First-principles data

Crystal & Space group & Case & Theory & Remark & Result \\
\hline
Ba$_{2}$PdRh$_{3}$Sb$_{4}$ & C222 & - & DFT (r2SCAN) & - & lattice parameter a 6.680 Å; cell parameter along the b axis 6.715 Å; c 10.48 Å \\
Br$_{4}$Cl$_{2}$Cs$_{2}$Po & I4/mmm & (101) facet, d$_{slab}$ = 18.8 Å & hybrid DFT (HSE06) & - & calculated energy gap 3.63 eV \\
Ag$_{8}$Sb & I4/mmm & (100) facet, d$_{slab}$ = 4.3 Å & DFT-LDA & - & workfunction 4.34 eV \\
Fe$_{4}$GaIr$_{2}$Ru$_{2}$Ti$_{4}$Zn$_{3}$ & Fmm2 & - & DFT (r2SCAN) & doubtful & net spin moment 0.33 μB per atom \\